{"formula": "Ca₃PN", "sg": "Pnma", "xc": "an independent-particle absorption spectrum (r2SCAN+rVV10, shifted to HSE06's gap)", "limiting solar efficiency of a film 50 nm thick [%]": 5.4, "birefringence at 589 nm": 0.057, "refractive index at 589 nm": 2.82, "calculated height of the onset of absorption above the band gap [eV]": 0.13}
{"formula": "ZrKO₂", "sg": "R3̄m", "xc": "r2SCAN", "least plasma energy over polarisations [eV]": 1.19, "share of sunlight that a flat surface absorbs [%]": 51, "plasmonic quality −ε1/ε2 at 633 nm": 0.00, "reflectance at 633 nm [%]": 53, "transmittance of daylight through a film 10 nm thick [%]": 91, "contrast of the reflectance between polarisations at 633 nm [points]": 52}
{"formula": "BePd₇", "sg": "R32", "xc": "r2SCAN", "formation energy [eV per atom]": -0.1}
{"formula": "L21 GaNbRu₂", "xc": "r2SCAN", "magnetic moment [μB per atom]": 0.0}
{"formula": "K₃H", "sg": "P3̄m1", "xc": "phonons alone in r2SCAN, at 300 K", "mean free path of electrons at 300 K in r2SCAN [nm]": 30.8}
{"formula": "Zr₃GeO₈", "sg": "I4̄2m", "xc": "PBEsol", "magnetic moment [μB per atom]": 0.0}
{"formula": "SnCuZr", "sg": "P6₃mc", "xc": "phonons alone in PBEsol, at 300 K", "mean free path of electrons at 300 K [nm]": 5.7}
{"formula": "ScCoN", "sg": "P4/mmm", "xc": "PBEsol", "density [g/cm³]": 5.53, "states at Fermi level [per eV per atom]": 0.60}